DFT results

compound & system & theory & S − ΣS(free reactants) at 298 K, 1 bar [J/(mol K)] & Mo–Si distance for the extra bond between the two reactants [angstrom] & bond order (Mayer) of the additional Mo···Si bonding interaction between the reactants & H–Si distance for the extra bond between the two reactants [angstrom] & bond order (Mayer) of the additional H···Si bonding interaction between the reactants & Hirshfeld charge of the first reactant fragment [e] \\
\hline
the reactant complex of the gas-phase reaction MoH2Cp2 + Si(OSiH3)3 → MoHCp2 + SiH(OSiH3)3 & doublet; second reactant: a molecular model of an E′ centre, which is a threefold Si with an unpaired electron; surface modeled: silica & ωB97X-D3(BJ) & -209.6 & 2.42 & 0.84 & 2.01 & 0.18 & 0.25 \\